amorphous Al<sub>0.49</sub>Si<sub>0.32</sub>P<sub>0.19</sub>O<sub>1.85</sub> / r2SCAN+rVV10 (remark: a learned potential made the glass; this method failed its lab check; its conductivities tend to be low) / κ<sub>AF</sub>(100 K): 0.457 W/m·K / κ<sub>AF</sub>(150 K): 0.648 W/m·K / κ<sub>AF</sub>(200 K): 0.785 W/m·K / κ<sub>AF</sub>(250 K): 0.885 W/m·K / κ<sub>AF</sub>(400 K): 1.06 W/m·K / κ<sub>AF</sub>(500 K): 1.12 W/m·K
amorphous Sb54Te46 / r2SCAN+rVV10 (remark: a learned potential made the glass; this method failed its lab check; its conductivities tend to be low) / κ<sub>AF</sub>(600 K): 0.172 W/m·K
amorphous As<sub>0.5</sub>Te<sub>0.5</sub> / r2SCAN+rVV10 (remark: a learned potential made the glass; this method failed its lab check; its conductivities tend to be low) / κ<sub>AF</sub>(600 K): 0.136 W/m·K
amorphous La55Al40Ta5 oxide / r2SCAN+rVV10 (remark: a learned potential made the glass; this method failed its lab check; its conductivities tend to be low) / κ<sub>AF</sub>(100 K): 0.400 W/m·K / κ<sub>AF</sub>(150 K): 0.544 W/m·K / κ<sub>AF</sub>(200 K): 0.644 W/m·K / κ<sub>AF</sub>(250 K): 0.712 W/m·K / κ<sub>AF</sub>(400 K): 0.819 W/m·K / κ<sub>AF</sub>(500 K): 0.851 W/m·K
amorphous As<sub>25</sub>Se<sub>68</sub>Sn<sub>7</sub> / r2SCAN+rVV10 (remark: a learned potential made the glass; this method failed its lab check; its conductivities tend to be low) / κ<sub>AF</sub>(100 K): 0.134 W/m·K / κ<sub>AF</sub>(150 K): 0.142 W/m·K / κ<sub>AF</sub>(200 K): 0.146 W/m·K / κ<sub>AF</sub>(250 K): 0.148 W/m·K / κ<sub>AF</sub>(400 K): 0.150 W/m·K / κ<sub>AF</sub>(500 K): 0.150 W/m·K
amorphous Ga<sub>13</sub>Ge<sub>7</sub>S<sub>30</sub>Sb<sub>50</sub> / r2SCAN+rVV10 (remark: a learned potential made the glass; the alloy has partly unmixed; this method failed its lab check; its conductivities tend to be low) / κ<sub>AF</sub>(100 K): 0.155 W/m·K / κ<sub>AF</sub>(150 K): 0.166 W/m·K / κ<sub>AF</sub>(200 K): 0.171 W/m·K / κ<sub>AF</sub>(250 K): 0.173 W/m·K / κ<sub>AF</sub>(400 K): 0.177 W/m·K / κ<sub>AF</sub>(500 K): 0.177 W/m·K
amorphous Ta<sub>0.51</sub>Si<sub>0.26</sub>Ti<sub>0.23</sub>O<sub>2.255</sub> / r2SCAN+rVV10 (remark: a learned potential made the glass; this method failed its lab check; its conductivities tend to be low) / κ<sub>AF</sub>(600 K): 0.850 W/m·K
amorphous Si–N–H (60 at.% Si, 19 at.% N and 21 at.% H, ρ = 2.312 g/cm³) / r2SCAN+rVV10 (remark: a learned potential made the glass; this method failed its lab check; its conductivities tend to be low) / κ<sub>AF</sub>(100 K): 0.364 W/m·K / κ<sub>AF</sub>(150 K): 0.494 W/m·K / κ<sub>AF</sub>(200 K): 0.575 W/m·K / κ<sub>AF</sub>(250 K): 0.627 W/m·K / κ<sub>AF</sub>(400 K): 0.702 W/m·K / κ<sub>AF</sub>(500 K): 0.724 W/m·K